Calculated properties

At the DFT-r2SCAN level, C₂Zr₃ (C2/m) (in the unit cell of Ti₃C₂) shows a phonon-limited resistivity at 300 K of 23.0 μΩ cm. According to DFT-HSE06, Al₅CoLa (P4/mmm) has a lowest optical phonon at the zone centre (negative if imaginary) of 135.0 cm⁻¹. At the SevenNet-l3i5 (machine-learned potential) level, C₄Mo₂NbSi (P3m1) (remark: doubtful: it relaxed to a cell whose proportions differ from the given one's by over 8%) shows a volume of 12.4 Å³/atom. At the HISS level, AgAu₃Pd₆Sn₂ (Cm) shows a volume of 16.5 Å³/atom. According to DFT-HSE06, LiHg2TlSe2S2 (C2) has an energy of formation of -0.50 eV/atom. At the DFT-HSE06 level, As₃Ba₂BiFe₂Rh₂ (C2) shows a volume of 21.6 Å³/atom. At the DFT-r2SCAN level, Sc2InAlN4 (C2/m) (remark: doubtful) shows a mean electron mass of 0.63 m_e. At the DFT-HSE06 level, Li2InAlSe2S2 (C2) shows a lowest optical phonon at the zone centre (negative if imaginary) of 83.50 cm⁻¹. According to HISS, Pt6MgAl (Fm-3m) has a volume of 14.7 Å³/atom. According to rVV10, titanium nitride bromide (TiNBr) (R-3m) has a lowest optical phonon at the zone centre (negative if imaginary) of 77.93 cm⁻¹. According to AM05, Ag₂SrTe₂ (P-3m1) (remark: without LO-TO splitting) has a top optical phonon of 136 cm-1. According to DFT-r2SCAN, Al₂GaIn₃N₆ (P3m1) ((0001) biaxial strain, ε = +2.4%) has a volume of 13.5 Å³/atom. According to DFT-r2SCAN, ordered CdS₀.₆Te₀.₄ (C2) has a mean distance from Cd to its 4 nearest neighbours of 2.666 Å. According to DFT-HSE06, Au₂BaCaSb₂ (P-3m1) has an elastic constant C44 of 24.69 GPa, a Poisson's ratio (Hill average) of 0.252, a longitudinal speed of sound in a polycrystal of 3.416 km/s, a transverse speed of sound in a polycrystal of 1.967 km/s and an elastic Debye temperature of 213.7 K. According to LC-ωPBE, Mg₆O₈Sn (Fm-3m) has a computed band gap of 11.15 eV. At the revTPSS level, Cl₆CsLi₂Rh (R-3) (remark: doubtful: it includes the strain energy of another functional's geometry) shows an energy of formation of -1.44 eV/atom. At the DFT-r2SCAN level, ordered W₀.₂₅Mo₀.₇₅N (Pmm2) shows an energy of formation of -0.36 eV/atom. At the DFT-HSE06 level, Al₃NiPtZnZr₃ (P-6) (remark: doubtful: the average over energy may be far from the value at the Fermi level itself, and can even change the other way) shows a density of states within about 0.2 eV of the Fermi level of 0.343 states/eV per atom. At the DFT-HSE06 level, F₆NiSn (R-3) shows a lowest optical phonon at the zone centre (negative if imaginary) of 97.30 cm⁻¹. At the DFT-r2SCAN level, Ba₂GaO₆Ta (Fm-3m) shows a lowest optical phonon at the zone centre (negative if imaginary) of 131.9 cm⁻¹. At the PBEsol+D3 level, Cl₆LiRbTe (P312) (remark: doubtful: it relaxed to a cell whose proportions differ from the given one's by over 8%) shows an energy of formation of -1.43 eV/atom. According to DFT-r2SCAN, Cu₆Ga₂N (Fm-3m) (remark: doubtful: two programs disagree under PBEsol; without LO-TO splitting) has a top optical phonon of 464 cm-1. At the DFT-HSE06 level, Ag₂CdGeSeTe₃ (Cm) shows a volume of 30.9 Å³/atom. At the r²SCANh level, Cu₂MnS₂Se₂Ti (Fmm2) (remark: not the ground state) shows a computed band gap of 1.41 eV.